Mg1 Sr1 Zn1 (P21/c, no. 14); r²SCAN; ratio of absorption cross-section to particle volume for a small sphere suspended in water at wavelengths of 400 to 700 nm: 29 μm²/μm³; ratio of absorption cross-section to particle volume for a small sphere suspended in water at wavelengths of 700 to 1350 nm: 4.1 μm²/μm³
Au2 Cu4 Ni1 (I4/mmm, no. 139); r²SCAN; ratio of absorption cross-section to particle volume for a small sphere suspended in water at wavelengths of 400 to 700 nm: 20 μm²/μm³; ratio of absorption cross-section to particle volume for a small sphere suspended in water at wavelengths of 700 to 1350 nm: 5.4 μm²/μm³
Ca4Ag2Ge (R-3m); r²SCAN; ratio of absorption cross-section to particle volume for a small sphere suspended in water at wavelengths of 400 to 700 nm: 34 μm²/μm³; ratio of absorption cross-section to particle volume for a small sphere suspended in water at wavelengths of 700 to 1350 nm: 5.9 μm²/μm³
Ga1 Se4 Th5 (I4/m, no. 87); r²SCAN+rVV10; ratio of absorption cross-section to particle volume for a small sphere suspended in water at wavelengths of 400 to 700 nm: 29 μm²/μm³; ratio of absorption cross-section to particle volume for a small sphere suspended in water at wavelengths of 700 to 1350 nm: 8.2 μm²/μm³
YAgIn2 (P4/mmm); r²SCAN; ratio of absorption cross-section to particle volume for a small sphere suspended in water at wavelengths of 400 to 700 nm: 17 μm²/μm³; ratio of absorption cross-section to particle volume for a small sphere suspended in water at wavelengths of 700 to 1350 nm: 5.8 μm²/μm³
Ti1 W1 (P21/m, no. 11); r²SCAN; ratio of absorption cross-section to particle volume for a small sphere suspended in water at wavelengths of 400 to 700 nm: 13 μm²/μm³; ratio of absorption cross-section to particle volume for a small sphere suspended in water at wavelengths of 700 to 1350 nm: 5.1 μm²/μm³
Mg9 Si5 (R-3c, no. 167); r²SCAN; ratio of absorption cross-section to particle volume for a small sphere suspended in water at wavelengths of 400 to 700 nm: 6.1 μm²/μm³; ratio of absorption cross-section to particle volume for a small sphere suspended in water at wavelengths of 700 to 1350 nm: 1.2 μm²/μm³
C1 Co4 Mn2 Zn2 (I4/mmm, no. 139); r²SCAN; ratio of absorption cross-section to particle volume for a small sphere suspended in water at wavelengths of 400 to 700 nm: 15 μm²/μm³; ratio of absorption cross-section to particle volume for a small sphere suspended in water at wavelengths of 700 to 1350 nm: 4.5 μm²/μm³
Rh2PdIn3 (P-3m1); r²SCAN; ratio of absorption cross-section to particle volume for a small sphere suspended in water at wavelengths of 400 to 700 nm: 23 μm²/μm³; ratio of absorption cross-section to particle volume for a small sphere suspended in water at wavelengths of 700 to 1350 nm: 9.1 μm²/μm³
LaIrCd (Cmcm); r²SCAN; ratio of absorption cross-section to particle volume for a small sphere suspended in water at wavelengths of 400 to 700 nm: 13 μm²/μm³; ratio of absorption cross-section to particle volume for a small sphere suspended in water at wavelengths of 700 to 1350 nm: 4.7 μm²/μm³
Hf3Pd3Al2 (P63/mcm); r²SCAN; ratio of absorption cross-section to particle volume for a small sphere suspended in water at wavelengths of 400 to 700 nm: 15 μm²/μm³; ratio of absorption cross-section to particle volume for a small sphere suspended in water at wavelengths of 700 to 1350 nm: 4.8 μm²/μm³
Al5 Ba1 Sn1 Sr4 (P-6m2, no. 187); r²SCAN; ratio of absorption cross-section to particle volume for a small sphere suspended in water at wavelengths of 400 to 700 nm: 17 μm²/μm³; ratio of absorption cross-section to particle volume for a small sphere suspended in water at wavelengths of 700 to 1350 nm: 5.3 μm²/μm³
Co1 Cu1 Ga1 Ti1 (F-43m, no. 216); r²SCAN; ratio of absorption cross-section to particle volume for a small sphere suspended in water at wavelengths of 400 to 700 nm: 13 μm²/μm³; ratio of absorption cross-section to particle volume for a small sphere suspended in water at wavelengths of 700 to 1350 nm: 5.3 μm²/μm³
Ir4 La3 Zn7 (C2/m, no. 12); r²SCAN; ratio of absorption cross-section to particle volume for a small sphere suspended in water at wavelengths of 400 to 700 nm: 15 μm²/μm³; ratio of absorption cross-section to particle volume for a small sphere suspended in water at wavelengths of 700 to 1350 nm: 4.6 μm²/μm³
Nd1 Ni1 Sn1 (Pnma, no. 62); r²SCAN; ratio of absorption cross-section to particle volume for a small sphere suspended in water at wavelengths of 400 to 700 nm: 14 μm²/μm³; ratio of absorption cross-section to particle volume for a small sphere suspended in water at wavelengths of 700 to 1350 nm: 6.7 μm²/μm³
Cu1 La2 Pd1 Zn4 (Amm2, no. 38); r²SCAN; ratio of absorption cross-section to particle volume for a small sphere suspended in water at wavelengths of 400 to 700 nm: 16 μm²/μm³; ratio of absorption cross-section to particle volume for a small sphere suspended in water at wavelengths of 700 to 1350 nm: 5.5 μm²/μm³